{"formula": "unsupported 2-cation-layer (001) slab cleaved from ferroelectric o-HfO2 (Pca21)", "case": "c as the polar axis, 1 O²⁻ taken from the negative surface and placed on the positive one per 1×2 cell of area 52 Å², polarity that of the as-cut slab", "xc": "one-shot HSE06 on r²SCAN+rVV10 orbitals and geometries", "remark": "not checked against measurements; the film left that phase as it relaxed, and what it became depends on the search; rough, as the bare film leaves this phase", "energy change from the bare film (per pair of charges put on the faces, negative if favorable) [eV]": -0.630}
{"formula": "unsupported 6-cation-layer (100) slab cleaved from ferroelectric o-ZrO2 (Pca21)", "case": "polar along c, each face carrying 2 H2O per 26 Å² surface cell", "xc": "HSE06 on r²SCAN+rVV10 geometries", "remark": "the same calculation in r2SCAN+rVV10 missed its lab check; the bare film is only metastable", "energy change from the bare film (per H2O taken up, negative if favorable) [eV]": -1.114}
{"formula": "a free-standing (101) film of 5 cation layers cut from tetragonal (P42/nmc) Hf0.5Zr0.5O2", "case": "indexed on a 3.6 × 3.6 × 5.2 Å cell, Hf and Zr in alternate planes, with 4 H2O taken up on each face per 45 Å² cell", "xc": "r²SCAN+rVV10", "remark": "this method missed its lab check; the bare film is only metastable; it may have no barrier to the lower form; only metastable", "energy change from the bare film (per H2O taken up, negative if favorable) [eV]": -1.264}
{"formula": "a free-standing (0001) film of 7 cation layers cut from wurtzite (P63mc) AlN", "case": "2×2 cell, with 3 × (OH⁻ added on the positive face and H⁺ added on the negative face) per 33 Å² cell", "xc": "LDA on r²SCAN+rVV10 geometries", "remark": "not checked against measurements; the bare film is only metastable", "energy change from the bare film (per pair of charges put on the faces, taking up H2O, negative if favorable) [eV]": -5.514}
{"formula": "a free-standing (0001) film of 6 cation layers cut from wurtzite (P63mc) ZnO", "case": "2×2 cell, with 1 × (F⁻ added on the positive face and H⁺ added on the negative face) per 36 Å² cell", "xc": "r²SCAN on r²SCAN+rVV10 geometries", "remark": "not checked against measurements; unsure, as the film's gap is nearly or fully closed in r2SCAN+rVV10; includes the effect of the field from its faces' net charge; the bare film is only metastable", "energy change from the bare film (per pair of charges put on the faces, taking up HF, negative if favorable) [eV]": -4.030}